Calculated properties

| Formula | Symmetry | Case | Functional | Remark | Result |
|---|---|---|---|---|---|
| one Cs atom on free-standing graphene with a divacancy whose 4 rim atoms are replaced by N and O in turn | - | - | HSE06+rVV10 on r²SCAN+rVV10 geometries | not checked against measurements | energy barrier for passing through the monolayer from the landing site 6.57 eV |
| amorphous indium gallium zinc oxide with an atomic ratio of In:Ga:Zn = 1:2:1 | - | O atom (bonded to 3 Ga and 1 Zn; 2.91 Å from the defect) at interstitial H (charge -1; as H on metal; nearest metals Ga at 1.5 Å, Ga at 2.6 Å, Ga at 2.8 Å, Ga at 3.4 Å and Zn at 3.4 Å) | LAK on r²SCAN geometries | such values missed their lab check; a learned potential made the glass; usually not the lowest form at this charge; includes a lasting rearrangement of the glass | electric quadrupole coupling constant C_Q of the O-17 nucleus 2.81 MHz |
| freestanding ZnO thin film with (0001) orientation and 6 cation layers derived from the wurtzite structure (P63mc) | - | 2×2 supercell, 4 Cl⁻ adsorbed on the positive surface and as many H⁺ on the negative surface per 36 Å² cell | one-shot HSE06 on r²SCAN+rVV10 orbitals and geometries | not checked against measurements; some molecules are loosely bound and turn easily; sensitive to the arrangement of H; the k-mesh can miss a band edge | ionization potential of the positively poled surface 7.64 eV; IE of the P⁻ face 4.50 eV; χ (P⁺ surface) 5.37 eV; χ (P⁻ surface) 2.23 eV; calculated VBM–CBM gap (counting any surface states) 2.3 eV |
| Si(110), with one H on each top Si atom | - | etch step (*Si)(*SiH)2Si• + XeF2(g) → (*Si)(*SiH)2SiF + XeF(g) (the dangling bond taking F from XeF2), 1.25 nm² cell | RPBE//r²SCAN+rVV10 | r2SCAN+rVV10 missed its lab check on barriers; a barrierless path may exist; other bonds change too; semilocal DFT tends to lower or remove radicals' barriers | transition-state energy relative to the adsorbed products 5.65 eV; maximum energy increase from any state to any later state along the reaction path, counting desorption 2.47 eV |
| bare RuAl(110) | - | ordered monolayer of the carboxylic acid C3H6O2 (R-COOH → RCOO* + ½ H2, R = ethyl), 3.19 molecules per nm², 2 per cell | rev-vdW-DF2 | not checked against measurements; r2SCAN+rVV10's magnetism here may be an artefact | grafting energy per molecule from the vapour onto the ungrafted surface (favourable when negative) -1.44 eV; area-normalized reaction energy with respect to the uncoated substrate and the vapor (negative values favorable) -4.6 eV/nm²; substrate work function before coating 4.94 eV |
| beta-Si3N4 | P63/m | Hf on Si's site next to Hf on Si's site, charge -1, spin 1/2, about C1 symmetry, nucleus: Si with 4 N at 1.68 to 1.74 Å, 3.24 Å from the atom with the most spin | DD-PBE0 on HSE06 geometries | the isotropic part lacks core polarization | ²⁹Si isotropic hyperfine coupling constant -6.33 MHz; ²⁹Si anisotropic HFCC A_aniso (A∥ = A_iso + 2A_aniso) -0.55 MHz |
| freestanding (101)-oriented tetragonal ZrO₂ (P42/nmc) thin film with a thickness of 6 cation layers | - | H₂O adsorbed on both surfaces at 2 per 45 Å² each, indexed to lattice parameters 3.6, 3.6 and 5.2 Å | r²SCAN on r²SCAN+rVV10 geometries | not checked against measurements; sensitive to the arrangement of H | abs(E_vac(top face) − E_vac(bottom face)) 0.00 eV |
| bare InP(110) | - | Cl atom (bonded to Mo; Cl-Mo 2.42 Å) of intact adsorbed MoO2Cl2, coverage 0.68 per nm² | r²SCAN on r²SCAN+rVV10 geometries | less sure, as electrons probably drifted into a level that the hole pulls down | Q_Bader of Cl (final state, incl. core-hole charge) 0.04 e; adsorbate's uptake of Bader electrons in response to core ionisation (overstates the charge transfer) 0.32 |
| subsurface interstitial N under the Mo(100) surface | - | the most weakly bound atom of an adsorbed layer of 10.1 N atoms/nm² (8 per cell), with the others left on the surface, most stable site up to 2.15 Å deep | rev-vdW-DF2 | - | height of the nitrogen atom over the uppermost atoms of the pristine surface -1.06 Å; distance between N and the closest Mo atom 2.01 Å; nearest-neighbor N–N distance between this atom and the rest of the layer 2.91 Å; Bader net atomic charge Q(N) -1.35 e |
| oxygen-doped c-BN (F-43m) (O on 6.25% of N sites, 5.3×10²¹ O atoms per cm³) | - | periodic charge-neutral doping, pristine r2SCAN lattice constants, SOC not included | LAK on r²SCAN geometries | not checked against measurements; the mass is rough, as the band is strongly mixed | v_doped/v_undoped (band velocity at the Fermi surface, supercell folding corrected) 1.01 |
| the reaction Ti(C6H6)2(g) + 2 SiHCl3(g) + 20 H2(g) → TiSi2(s) + 12 CH4(g) + 6 HCl(g) | - | - | optB88-vdW//rev-vdW-DF2 | this method missed its lab check, putting depositions too far uphill | electronic contribution to the reaction energy -9.21 eV; ΔrG at 200 °C, pi = 1 bar for every gas -4.48 eV; ΔrG at 300 °C, pi = 1 bar for every gas -4.07 eV; ΔrG at 400 °C, pi = 1 bar for every gas -3.59 eV |
| TiN(111) with NH adsorbed at 100% of the lattice positions that the next N atoms would occupy | - | Hf atom (bonded to 4 F, and to 3 N of the surface) of intact adsorbed HfF4, adsorbate coverage of 1.08 per nm² | PBEsol ΔSCF on r²SCAN+rVV10 geometries | not checked against measurements; an idealized termination; less sure for a transition metal in a compound | shift in Hf 4f7/2 core ionisation energy (binding energy plus adsorbate-free surface work function) relative to hafnium attached to 4 F in HfF₄ gas -6.34 eV |
| InSb (F-43m) with Te on 3.12% of the Sb sites (4.5×10²⁰ cm⁻³) | - | periodic array of neutral dopants, at the undoped r2SCAN+rVV10 lattice, no spin-orbit coupling | r2SCAN | not checked against measurements | v_doped/v_undoped (band velocity at the Fermi surface, supercell folding corrected) 0.98; Bloch character of the unfolded band at the Fermi energy 97 %; Te character of the band at the Fermi surface 2.4 %; contribution of the replaced host atom to the band at the Fermi surface before doping 1.4 % |
| zinc-blende ZnSe | F-43m | In on Zn's site next to a vacancy of Se, in its lowest form at each charge | HSE06 | the pair may not be bound; not checked against measurements | trap level Et − Ev (+3/+1) 0.42 eV; pressure coefficient of the (+3/+1) transition level relative to the valence band maximum -106 meV/GPa; pressure coefficient of the (+3/+1) transition level relative to the conduction band, as depth below the CBM 178 meV/GPa |
| F-decorated V_O near the interface of Hf₀.₅Zr₀.₅O₂/SiO₂/Si(001) | - | 0.1 Å into the amorphous SiO2 from interface 2, the first interface of SiO2 with Hf0.5Zr0.5O2 | HSE06 | one site in one model; shallow levels aren't counted | charge state of lowest formation energy over the whole Si band gap 1 e |
| bare α-quartz SiO2(0001), closed by siloxane bridges | - | etch step (*O)2SiF2 + HF(g) → (*O)SiF3 + *OH (HF breaking the Si-O back bond; once the site has reacted with 2 HF), 1.44 nm² cell | r²SCAN+rVV10 | charges from the smooth valence density | q_Bader(TS) summed over the atoms from the gas -0.08 e; total Bader charge Q of the gas-derived atoms in the adsorbed-product structure -0.14 e |
| monoclinic hafnium oxide | P2₁/c | carbon–titanium complex (C_O–Ti_Hf), charge +1, spin 1/2, on the O site with 3 Hf at a mean 2.08 Å, about C1 symmetry, nucleus: Hf with 6 O at 2.04 to 2.24 Å and 1 C at 2.36 Å, 2.36 Å from the atom with the most spin | DD-PBE0 on HSE06 geometries | hardly checked against measurements for such a metal; this charge is never the stable one; the isotropic part lacks core polarization | ¹⁷⁷Hf Fermi contact hyperfine interaction 14.0 MHz; dipolar ¹⁷⁷Hf hyperfine coupling constant T (A∥ = a_iso + 2T) 2.09 MHz |
| h-boron nitride | P6₃/mmc | nitrogen–vacancy complex (N_B–V_B), at the measured lattice, charge +1, spin 1, about C2v symmetry, nucleus: N with 2 N at 1.36 to 1.39 Å, part of the defect and with the most spin, mean of 2 alike | DD-PBE0 on HSE06 geometries | - | ¹⁴N isotropic hyperfine coupling constant 18.6 MHz; dipolar hyperfine coupling T of ¹⁴N (A∥ = A_iso + 2T) 18.3 MHz; ¹⁴N nuclear quadrupole coupling constant 4.46 MHz; spin-up minus spin-down electron count in the atom's Voronoi cell 0.620 electrons |
| AlN in the zinc blende structure with P on 2.08% of anion sites | - | Al₄₈PN₄₇ supercell, cell shape and volume relaxed to zero stress | r²SCAN+rVV10 | - | Q_Bader(Al), mean 2.49 e; Q_Bader(N), mean -2.49 e; Q_Bader(P), mean -2.35 e |
| bixbyite indium oxide | - | magnesium–magnesium complex (Mg_In–Mg_In), charge state -1, total spin 1/2, In sites with CN = 6 (avg. In–O 2.18 Å) and CN = 6 (avg. 2.19 Å), point group ≈ C1 | PBEsol on HSE06 geometries | this charge is never the stable one | N↑ − N↓ summed over all In atoms -0.01 electrons; N↑ − N↓ summed over all Mg atoms -0.01 electrons; N↑ − N↓ summed over all O atoms 1.01 electrons |
| Ge(111), with one H on each top Ge atom | - | ordered monolayer of the alkene C12H7F17 (Ge-H* + R-CH=CH2 → Ge-CH2CH2R*, R = 1H,1H,2H,2H-perfluorodecyl), 3.61 molecules per nm², 2 per cell | optB88-vdW on rev-vdW-DF2 geometries | not checked against measurements | grafting energy per molecule from the vapour onto the ungrafted surface (favourable when negative) -2.46 eV |
| indium gallium oxide (amorphous, 1 In per 5 Ga) | - | O atom (neighbours Ga at 1.85 Å (which has 5 O), In at 2.04 Å (6 O), In at 2.24 Å (6 O)), quenched sample no. 2, free of defects, convolved with a 1 eV broadening function, energies calibrated on the observed peak of ZnO | LAK with a full core hole on r²SCAN geometries | not checked against measurements; a learned potential made the glass | peak absorption cross section at the oxygen K edge (1st peak out of 4) 0.99 Mb; σ_peak (O K-edge, 2nd of 4 peaks) 0.83 Mb; σ_peak (O K-edge XAS, peak 3 of 4) 0.75 Mb; cross section at the 4th of 4 maxima in the O K-edge XANES 0.35 Mb |
| α-gallium nitride | - | lithium–fluorine complex (Li_Ga–Fᵢ), charge -2, spin 1/2, about Cs symmetry, nucleus: N with 4 Ga at 1.93 to 1.98 Å, 2.84 Å from the atom with the most spin, mean of 2 alike | r²SCAN on HSE06 geometries | in a test radical the isotropic part was over 25% off the all-electron value | ¹⁴N isotropic hyperfine coupling constant 2.60 MHz; dipolar hyperfine coupling T of ¹⁴N (A∥ = A_iso + 2T) 1.24 MHz |
| aqueous-phase reaction of HF with SiH(SiH₃)₂-SiH₃ (Si cluster model) that breaks the Si-Si bond | - | 4 additional explicit H₂O, etchant at 1 mol L⁻¹, associative reaction path | r²SCAN-D4/SMD//B3LYP-D4 | this method missed its lab check | Gibbs free energy barrier at 25 °C (largest rise from the reactants or any preceding minimum) 120.1 kJ mol⁻¹; log10 of the per-bond transition state theory rate in s⁻¹ at 25 °C in 1 M etchant -8.3 |
| zinc-blende gallium arsenide | - | gallium–vacancy complex (Ga_As–V_As), charge +2, spin 1/2, about Cs symmetry, nucleus: Ga with 4 Ga at 2.35 to 2.46 Å, part of the defect and with the most spin | HSE06 | probably depends on the cell's size; the isotropic part lacks core polarization | smallest-magnitude principal value of the ⁶⁹Ga hyperfine tensor 56.2 MHz; ⁶⁹Ga A-tensor eigenvalue of intermediate magnitude -178 MHz; largest-magnitude principal value of the ⁶⁹Ga hyperfine tensor -183 MHz |
| gaseous Fe(C13H15N2)2 (C13H15N2 has SMILES CC(C)(C)[N-]c1cccc2cccnc12) | - | from the crystal with space group C2/c, 4 formula units per primitive cell | rev-vdW-DF2 | - | total dipole moment 0.55 D; d_avg(Fe–N) 1.986 Å |
| rhombohedral Bi2Se3 | R-3m | Co on Bi's site, with the pure elements as reservoirs | rev-vdW-DF2 with HSE06 band edges | not checked against measurements | defect formation energy E^f for a mid-gap Fermi level 1.51 eV; energetically most favorable charge state, Fermi level halfway between VBM and CBM 0.00 e |
| F-covered Si₀.₅Ge₀.₅(100) surface (2×1, 1 F on each dimer atom) | - | etch step (*Ge)(*Si)GeF2 + HF(g) → (*Ge)GeF3 + *SiH (HF breaking the Ge-Si back bond; once the site has reacted with 1 F2), reacting Ge with initial Ge–F 1.72, 1.78 Å, Ge–Si 2.40 Å and Ge–Ge 2.43 Å, 2.40 Å bond cleaved, 1.22 nm² supercell | rev-vdW-DF2//r²SCAN+rVV10 | r2SCAN+rVV10 missed its lab check on barriers; one random arrangement of the alloy | E(TS) − E(adsorbed reactants) 1.86 eV; E(TS) − E(separated reactants) 1.40 eV; reverse activation energy 1.57 eV |
| amorphous indium gallium zinc oxide with an atomic ratio of In:Ga:Zn = 2:1:1 | - | O atom (neighbours Ga at 1.83 Å (which has 4 O), In at 2.13 Å (5 O), In at 2.16 Å (6 O)), quenched sample no. 5, free of defects, convolved with a 1 eV broadening function, energies calibrated on the observed peak of ZnO | r²SCAN with half a core hole | such values missed their lab check; a learned potential made the glass | O K-edge absorption onset at a cross section of 0.25 Mb 531.77 eV; intensity-weighted mean energy of the O K-edge absorption (528–548 eV) 538.54 eV; O K-edge XANES peak energy (peak 1 of 3) 534.9 eV; O K-edge NEXAFS peak energy (2nd peak out of 3) 537.3 eV; O K-edge photoabsorption peak location (no. 3 of 3) 539.7 eV |
| reaction Ru(dmbd)(CO)3* → Ru(dmbd)(CO)2* + CO* on Ru(0001) precovered with 7.5 CO per nm² | - | 1.59 nm² cell, dmbd: 2,3-dimethylbutadiene | harmonic transition-state theory on r²SCAN+rVV10//rev-vdW-DF2 | the same calculation in rev-vdW-DF2 missed its lab check on clean surfaces' barriers; may be too fast, as any rise to the separated fragments isn't counted | log10 of the rate constant of the forward reaction in s⁻¹ at 200 °C 10.9; log10 of the rate constant of the forward reaction in s⁻¹ at 300 °C 11.3; log10 of the rate constant of the forward reaction in s⁻¹ at 400 °C 11.6; log10 of the reactive sticking probability at 300 °C, assuming no blocking by the layer 0.0 |
| alpha-Al2O3 | R-3c | Cl on O's site next to La on Al's site, charge 0, spin 1/2, about C1 symmetry, nucleus: O with 3 Al at 1.82 to 1.86 Å and 1 La at 2.17 Å, 2.17 Å from the atom with the most spin | PBEsol on HSE06 geometries | this charge is never the stable one | ¹⁷O isotropic hyperfine coupling constant -64.8 MHz; anisotropic part b of the ¹⁷O hyperfine interaction (A∥ = a_iso + 2b) -3.26 MHz; ¹⁷O NQCC 3.53 MHz; spin-up minus spin-down electron count in the atom's Voronoi cell 0.044 electrons |
| CuCl(110) surface | - | reaction Cu* + CH3CN(g) → Cu(CH3CN)* at a top Cu atom (originally bonded to 3 Cl), 1.60 nm^2 surface supercell | HSE06-D3(BJ)//r²SCAN+rVV10 | not checked against measurements; the whole slab distorted, so it may not be the real surface | reaction energy for uptake of the ligand -0.87 eV |